DFT results

HgPuI3 (P-1) by r2SCAN+rVV10 => minimum Pu–I interatomic distance 3.08 Å, shortest Hg–Hg distance 3.21 Å
Pd5Ge2 (C2/c) by r²SCAN => plasma frequency 3.25 eV, v_F,rms 4.53 ×10⁵ m/s, ρλ 23.0 ×10⁻¹⁶ Ω m², lowest plasma frequency ω_p 2.74 eV, ħω_p (max) 3.52 eV, product of resistivity and electron mean free path along the most favourable axis 19.7 ×10⁻¹⁶ Ω m²
BaYAgS3 (C2/m) by r2SCAN+rVV10 shifted to the HSE06 gap => long-wavelength index of refraction 2.42, electronic dielectric constant 5.85, refractive index at a wavelength of 589 nm 2.59, optical birefringence (λ → ∞) 0.023, birefringence at 589 nm 0.085, direct-transition absorption onset at α = 1 × 10⁴ cm⁻¹ 2.63 eV
NaPu2Br6 (#146) by r2SCAN+rVV10 => energy above the hull (EAH) 48 meV atom⁻¹, atomisation energy per atom 3.79 eV/atom, density ρ 5.32 g/cm3, DFT+SOC formation energy -1.804 eV/atom